1. Sc15VRu8OsPt7 (space group R3m): GGA-PBEsol net magnetization 0.0 μB/atom